DFT results

Formula, Space group, Case, Theory, Result
Nb₂FePtSn₂ intermetallic, "I4̄2d, No. 122", T/K = 300, DFT-r2SCAN, phonon frequency at 50% of cumulative κ_lat (grain size 100 nm) 72 cm-1; phonon frequency at 90% of cumulative κ_lat (grain size 100 nm) 192 cm-1
Ca2MgWO6, P21/c, at 600 K, DFT-r2SCAN, "single-grain lattice thermal conductivity κl (a axis, 100 nm grain) 2.4 W/m-K; lattice contribution to the thermal conductivity along b within one grain of size 100 nm 2.2 W/m-K; intragranular κ_lat along the c axis (grain size 100 nm) 2.5 W/m-K"